Simulation summary

Calculations on cesium potassium yttrium bromide (Cs2KYBr6) (Fm-3m, #225) (under biaxial strain of +1.2% in the (001) plane) with evGW0@PBEsol yield a calculated band gap of 6.77 eV.